| Formula | Symmetry | Case | Method | Remark | Result |
|---|---|---|---|---|---|
| PtZr₂S₆ | P3̄1m, #162 | +2% biaxial strain in the (0001) plane | HSE06+D3 | - | perpendicular strain ε⊥ along the (0001) normal -1.388 % |
| Ru₃CoW | Cm, #8 | +0.5% uniaxial strain along [001] | r2SCAN meta-GGA | - | distance from W to its farthest first-shell neighbor 2.727 Å; average transverse strain -0.166 % |
| ZnPb₃SSe₃ | Amm2, #38 | - | HSE06 hybrid DFT | - | distance from Pb to its farthest first-shell neighbor 3.408 Å |
| HgAuF₅ | C2/m, #12 | - | SevenNet-0 (machine-learned potential) | - | formation energy from the elements -1.09 eV atom⁻¹ |
| Al₃Fe₅ | Im3̄m, #229 | -1% biaxial strain in the (001) plane | DFT (PBEsol) | - | calculated band-gap energy 0.00 eV |
| InScN₂ | R3̄m, #166 | - | r2SCAN meta-GGA | - | density ρ 6.458 g cm⁻³; mean nearest-neighbour (NN) spacing 2.278 Å; cell length a 3.265 Å; lattice parameter c 15.69 Å; mean distance between the indium site and the 6 closest atoms 2.328 Å |
| PdHF₆ | C2/m, #12 | +0.75% biaxial strain in the (001) plane | rev-vdW-DF2 | doubtful: the average over energy may be far from the value at the Fermi level itself, and can even change the other way | average DOS within approximately ±0.2 eV of the Fermi level 0.799 states/eV per atom |
| NbMo3CN3 | P3m1 | +1.6% biaxial strain in the (0001) plane | DFT (PBEsol) | - | average DOS within approximately ±0.2 eV of the Fermi level 0.347 states/eV per atom; E_strain 10.31 meV/atom; average in-plane stress (σxx + σyy)/2 (tensile > 0) 10.37 GPa |
| Ba4SO3 | P-43m | - | B1WC | - | calculated band-gap energy 3.57 eV |
| Ir₂BC | P6̄m2, #187 | - | DFT (PBEsol) | - | formation energy from the elements 0.47 eV atom⁻¹ |
| BeZnTe2 | P-4m2 | +1.5% biaxial strain in the (001) plane, other dimensions held | DFT (PBEsol) | - | mean nearest-neighbour (NN) spacing 2.522 Å; minimum first-shell distance around Be 2.487 Å; distance from Be to its farthest first-shell neighbor 2.487 Å |
| CsIBr | Cm | Cm order with 25% unlike pairs | HSE06 hybrid DFT | - | calculated band-gap energy 2.75 eV |
| TaHf | Pm3̄m, #221 | - | r2SCAN meta-GGA | - | mean atomic volume 20.0 A^3/atom |
| La3Fe2Co6Ni | R-3m | - | PET-OMat-S (machine-learned potential) | - | arithmetic mean of the Voigt and Reuss shear moduli 20.87 GPa; Young's modulus (Voigt–Reuss–Hill average) 57.91 GPa; single-crystal elastic constant C11 111.7 GPa; single-crystal elastic constant C12 82.76 GPa; single-crystal elastic constant C13 63.10 GPa; single-crystal elastic constant C33 131.1 GPa |
| Mg₂SrSb₂O₈ | R3̄, #148 | +2.25% biaxial strain in the (0001) plane | DFT (PBEsol) | - | directional harmonic mean hole mass ⟨1/mh*⟩⁻¹ 2.837 m_e; E_strain 6.688 meV/atom; average in-plane stress (σxx + σyy)/2 (tensile > 0) 3.651 GPa |
| Mg₂SiS₄ | P3̄m1, #164 | -2% uniaxial strain along [11-20] | HSE06 hybrid DFT | - | cell length a 7.380 Å; lattice parameter c 5.951 Å; density ρ 2.462 g cm⁻³; mean nearest-neighbour (NN) spacing 2.254 Å; minimum first-shell distance around Mg 2.542 Å; distance from Mg to its farthest first-shell neighbor 2.742 Å |